Simulation summary

Task: estimate the PBEsol + non-self-consistent spin-orbit coupling on rescaled r²SCAN geometries result for a freestanding 3.9 nm (100) film of PtAl (No. 198) (32 atomic layers, both surfaces Al/Pt-terminated and cut 0.92 Å above the next Al/Pt plane, T = 300 K, transport along the higher-conductivity in-plane <100> direction) (remark: not checked against measurements).
Answer: ballistic conductance per width (Fermi level shifted by -0.2 eV) 13.5 G₀/nm, ballistic conductance per width (Fermi level shifted by -0.1 eV) 10.5 G₀/nm, ballistic conductance per width (Fermi level shifted by +0.1 eV) 8.01 G₀/nm and ballistic conductance per width (Fermi level shifted by +0.2 eV) 8.81 G₀/nm

Task: estimate the rev-vdW-DF2 result for CO adsorbed on Ir(211) precovered with 7.3 CO per nm² (1.09 nm² cell) (remark: the layer rearranges into a higher form than its reference, and a lower one may exist; the layer has a lower arrangement that the search missed).
Answer: shortest bond from adsorbate C to surface Ir 2.04 Å and C-O bond length within the adsorbate 1.18 Å

Q: What does HSE06-D3//r²SCAN+rVV10 give for Zr(NMe2)4 adsorbed on Si(100)-(2×1), with one NH2 and one H on each dimer, and every NH2 on the same side of the row (associative (non-dissociative) adsorption at 0.85 nm⁻²) (remark: not checked against measurements)?
A: The adsorption energy (negative if bound) is -1.03 eV.

Task: estimate the r²SCAN+rVV10 result for a shorted capacitor of polar (Pca21) Hf0.5Zr0.5O2 (001) between W(110) electrodes (8 cation planes thick, ordered alloy, bcc W strained to fit the film, single domain, polarization counted from cubic fluorite, with Si in place of all the outermost cations at its top interface, polarized away from the top interface) (remark: not checked against measurements; an interface reacted).
Answer: out-of-plane electric field in the film (negative if it opposes the polarization) 0.9 MV/cm